Calculated properties

Y3ZrBi5 (P63/mcm) by r²SCAN+rVV10 → reflectance dip wavelength 390 nm, dip reflectivity R_dip 48 %
Sr₃Ag₂Au (Cmmm, No. 65) by DFT (r2SCAN) → reflectance dip wavelength 660 nm, dip reflectivity R_dip 39 %
ZrTaIr₆ (P4/mmm, No. 123) by DFT (r2SCAN) → reflectance dip wavelength 700 nm, dip reflectivity R_dip 48 %
Cr₃Pt (Pm3̄n, No. 223) by DFT (r2SCAN) → reflectance dip wavelength 560 nm, dip reflectivity R_dip 51 %
Ba4SrIn5Sn (P-6m2) by DFT (r2SCAN) → reflectance dip wavelength 460 nm, dip reflectivity R_dip 49 %
Sr₆Sb₂ON (Fm3̄m, No. 225) by r²SCAN+rVV10 → reflectance dip wavelength 690 nm, dip reflectivity R_dip 9 %
ScMg₂Rh (P4mm, No. 99) by DFT (r2SCAN) → reflectance dip wavelength 470 nm, dip reflectivity R_dip 47 %
Y2Zn5Sn (Cmcm) by DFT (r2SCAN) → reflectance dip wavelength 520 nm, dip reflectivity R_dip 49 %
Cu₃TiS₄ (P4̄3m, No. 215) by DFT (r2SCAN) → reflectance dip wavelength 560 nm, dip reflectivity R_dip 31 %
Ba₂AuAl₄Ge₃ (P4̄m2, No. 115) by DFT (r2SCAN) → reflectance dip wavelength 620 nm, dip reflectivity R_dip 53 %
Sc2AsO2 (I4/mmm) by DFT (r2SCAN) → reflectance dip wavelength 540 nm, dip reflectivity R_dip 9 %
Hf₃PN₆ (Cmc2₁, No. 36) by DFT (r2SCAN) → reflectance dip wavelength 480 nm, dip reflectivity R_dip 18 %
Ba₂Mg₄AgIn₃ (P4̄m2, No. 115) by DFT (r2SCAN) → reflectance dip wavelength 510 nm, dip reflectivity R_dip 44 %
ScHfIr (Pnma, No. 62) by DFT (r2SCAN) → reflectance dip wavelength 480 nm, dip reflectivity R_dip 41 %
BiCu₃Ni₄O₁₂ (Im3̄, No. 204) by r²SCAN+U → reflectance dip wavelength 510 nm, dip reflectivity R_dip 26 %
MgBi₂ (P4/nmm, No. 129) by r²SCAN+rVV10 → reflectance dip wavelength 480 nm, dip reflectivity R_dip 55 %
Ca₆In₅Al (Cmmm, No. 65) by DFT (r2SCAN) → reflectance dip wavelength 520 nm, dip reflectivity R_dip 49 %
NbVFe₂ (P4/mmm, No. 123) by DFT (r2SCAN) → reflectance dip wavelength 490 nm, dip reflectivity R_dip 51 %
ScPd2ZnGa2 (P-3m1) by DFT (r2SCAN) → reflectance dip wavelength 410 nm, dip reflectivity R_dip 40 %
Ru₂Pt (I4/mmm, No. 139) by DFT (r2SCAN) → reflectance dip wavelength 430 nm, dip reflectivity R_dip 72 %
LaScAgGa (F4̄3m, No. 216) by DFT (r2SCAN) → reflectance dip wavelength 560 nm, dip reflectivity R_dip 42 %
Y₃Mg₃PdCuGa (P6̄, No. 174) by DFT (r2SCAN) → reflectance dip wavelength 650 nm, dip reflectivity R_dip 57 %
Cr3Ga (Fm-3m) by DFT (r2SCAN) → reflectance dip wavelength 550 nm, dip reflectivity R_dip 43 %
Ca₂GeSi₂ (C2/m, No. 12) by DFT (r2SCAN) → reflectance dip wavelength 570 nm, dip reflectivity R_dip 39 %
Hf2Al3Ge3 (P-4m2) by DFT (r2SCAN) → reflectance dip wavelength 620 nm, dip reflectivity R_dip 57 %
YMg₃Cu₂ (P6₃/mmc, No. 194) by DFT (r2SCAN) → reflectance dip wavelength 520 nm, dip reflectivity R_dip 52 %
TiAl₃C₃ (P6₃/mmc, No. 194) by DFT (r2SCAN) → reflectance dip wavelength 490 nm, dip reflectivity R_dip 25 %
SrNiSb (C2/m) by r²SCAN+rVV10 → reflectance dip wavelength 400 nm, dip reflectivity R_dip 28 %
Zr₄Al₃C₆ (P6₃/mmc, No. 194) by DFT (r2SCAN) → reflectance dip wavelength 730 nm, dip reflectivity R_dip 25 %
Sr3NiIn3Ge2 (P-62m) by DFT (r2SCAN) → reflectance dip wavelength 410 nm, dip reflectivity R_dip 47 %
Ca3PtGa3Sn2 (P-62m) by DFT (r2SCAN) → reflectance dip wavelength 410 nm, dip reflectivity R_dip 47 %
Zr₅Rh₃ (P6₃/mcm, No. 193) by DFT (r2SCAN) → reflectance dip wavelength 460 nm, dip reflectivity R_dip 50 %